Computed values

- (10-10)-oriented hexagonal tungsten carbide surface (No. 187): DFT-PBEsol surface energy σ 4.01 J m-2 [lab value: WC (P-6m2): mean surface energy 2.8 J/m²]
- (0001)-oriented Ce2N2Pb2Se3 surface (No. 166): DFT-r2SCAN (remark: may be polar) surface energy σ 1.12 J m-2
- K2TlP7 (Cc), (010) surface: r2SCAN+rVV10 surface energy σ 0.27 J m-2
- (11-20)-oriented AsBeGaTe surface (No. 156): DFT-r2SCAN surface energy σ 0.53 J m-2
- W2Se3S (P-6m2), (0001) surface: r2SCAN+rVV10 surface energy σ 0.20 J m-2
- (001)-oriented H8Sn2Ti5 surface (No. 123): DFT-PBEsol surface energy σ 0.88 J m-2
- (20-21)-oriented B3BeZr2 surface (No. 191): DFT-r2SCAN surface energy σ 2.77 J m-2
- (100)-oriented S8SeTa3 surface (No. 11): r2SCAN+rVV10 surface energy σ 0.20 J m-2
- (0001)-oriented Ba3La4O9 surface (No. 146): DFT-r2SCAN (remark: may be polar) surface energy σ 0.80 J m-2
- SeO2 (selenium dioxide) (No. 33), (110) surface: r2SCAN+rVV10 surface energy σ 0.25 J m-2
- (10-11)-oriented ordered K0.5Li0.5ZnAs surface (No. 164): r2SCAN+rVV10 surface energy σ 0.51 J m-2
- (120)-oriented InMgSbSe surface (No. 31): r2SCAN+rVV10 surface energy σ 0.65 J m-2
- (100)-oriented Ge4MoN14Th4Ti surface (No. 1): DFT-r2SCAN (remark: may be polar) surface energy σ 1.49 J m-2
- (11-1)-oriented O4PtSn surface (No. 13): DFT-r2SCAN surface energy σ 1.55 J m-2
- (110)-oriented C6Nb5Sc surface (No. 123): DFT-r2SCAN surface energy σ 1.50 J m-2
- (ClF2)(BF4) (difluorochloronium tetrafluoroborate) (No. 38), (011) surface: r2SCAN+rVV10 (remark: perhaps lowered by a distortion) surface energy σ 0.31 J m-2